DFT results

formula & space group & system & method & result \\
\hline
rhombohedral ordered ZnSe$_{0.4}$Te$_{0.6}$ (11$\bar{2}$0) & R3m, rhombohedral & 8.4 Å film & PBE & EA 3.5 eV \\
CuPt-ordered In2PAs & R3m & (11-20) surface, 8.6 Å film & HSEsol & calculated E$_{g}$ (direct) 1.596 eV \\